Formula; Symmetry; Theory; Calculated energy band gap [eV]
Sn3S4Se2; P-3m1; PBE+D3(BJ); 0.5